Ba7Ti2Nb4O21 (R-3m) by r2SCAN meta-GGA -> volume per atom 14.0 Å3/atom
Pd₅Te (C2/m, #12) by r2SCAN+rVV10 -> volume per atom 16.0 Å3/atom